{"formula": "cubic Cs2NaCmBr6", "sg": "#225", "xc": "r2SCAN+rVV10", "crystallographic density D_x [g/cm^3]": 4.65, "energy relative to the most stable decomposition products [meV atom⁻¹]": -5, "energy of cohesion [eV per atom]": 3.62}
{"formula": "c-Zr3N4", "sg": "I-43d", "xc": "DFT-r2SCAN", "crystallographic density D_x [g/cm^3]": 7.04, "energy relative to the most stable decomposition products [meV atom⁻¹]": 61, "energy of cohesion [eV per atom]": 6.92, "experiment": "density = 7.15 g/cm³ (cubic (c-Zr3N4))"}
{"formula": "rhombohedral lithium hexafluoroarsenate(V)", "sg": "#166", "xc": "DFT-r2SCAN", "crystallographic density D_x [g/cm^3]": 2.77, "energy relative to the most stable decomposition products [meV atom⁻¹]": 108, "energy of cohesion [eV per atom]": 3.70}
{"formula": "monoclinic Na2FeScO4", "sg": "#10", "xc": "r2SCAN+U", "crystallographic density D_x [g/cm^3]": 3.93, "energy relative to the most stable decomposition products [meV atom⁻¹]": 12}
{"formula": "cubic antiperovskite Ca3PbO", "xc": "DFT-PBE", "crystallographic density D_x [g/cm^3]": 4.93, "energy of cohesion [eV per atom]": 3.91, "DOS(E_F) [per eV per atom]": 0.01}
{"formula": "tetragonal MnFeCo", "sg": "#129", "xc": "DFT-r2SCAN", "crystallographic density D_x [g/cm^3]": 7.76, "energy of cohesion [eV per atom]": 4.20, "DOS(E_F) [per eV per atom]": 0.59}
{"formula": "tetragonal Cs2TlI7", "sg": "#139", "xc": "r2SCAN+rVV10", "crystallographic density D_x [g/cm^3]": 4.50, "energy of cohesion [eV per atom]": 2.19}
{"formula": "cubic ruthenium ditelluride", "sg": "#205", "xc": "r2SCAN+rVV10", "crystallographic density D_x [g/cm^3]": 8.96, "energy relative to the most stable decomposition products [meV atom⁻¹]": -411, "energy of cohesion [eV per atom]": 4.31, "experiment": "density = 9.066 g/cm³ (pyrite)"}
{"formula": "TlBiPo2", "sg": "R-3m", "xc": "r2SCAN+rVV10", "crystallographic density D_x [g/cm^3]": 9.43, "energy relative to the most stable decomposition products [meV atom⁻¹]": -11, "energy of cohesion [eV per atom]": 2.67}
{"formula": "trigonal Ca8NiC", "sg": "#164", "xc": "DFT-r2SCAN", "crystallographic density D_x [g/cm^3]": 1.89, "energy relative to the most stable decomposition products [meV atom⁻¹]": 138, "energy of cohesion [eV per atom]": 2.83, "DOS(E_F) [per eV per atom]": 0.64}
{"formula": "tetragonal Be4ReN5", "sg": "#82", "xc": "DFT-r2SCAN", "crystallographic density D_x [g/cm^3]": 5.58, "energy relative to the most stable decomposition products [meV atom⁻¹]": 43, "energy of cohesion [eV per atom]": 5.45}
{"formula": "cubic LaIrC", "sg": "#198", "xc": "DFT-PBE", "crystallographic density D_x [g/cm^3]": 11.17, "energy relative to the most stable decomposition products [meV atom⁻¹]": 221, "energy of cohesion [eV per atom]": 6.71, "DOS(E_F) [per eV per atom]": 0.50}